Computed values

Compound & Space group & Case & Method & Average distance between the defect O and its 3 neighbouring Ga atoms in a supercell of 64 lattice sites sampled at a single k-point [angstrom] \\
\hline
zincblende GaAs & #216 & oxygen-copper pair (O$_{As}$–Cu$_{Ga}$), q = -1, C3v & HSE06 at r2SCAN's lattice & 2.010 \\